PET-OMat-S (machine-learned potential) predicts that monoclinic Cu2HgSiSTe2Se (Cm) has a softest optical mode frequency at q = 0 (negative if unstable) of 22.93 cm^-1.